DFT results

We ran r2SCAN+rVV10 on a surface O atom (bonded to 2 Hf, and to Mo of the adsorbate; 0.1 Å above the adsorbate-free surface's top heavy atom) beside intact adsorbed MoO2Cl2 on bare monoclinic HfO2(001) (coverage 0.95 per nm²) (remark: the surface is metastable, as it has a lower form; partly dissociated, with a bond stretched by over 18%; at best metastable, as a reacted form is lower; a bond of the surface opens) and found that its min. O-Hf bond distance is 2.04 Å, its maximum bond distance r_max(O–Hf) is 2.48 Å and its d(O–Mo_ads) is 1.92 Å.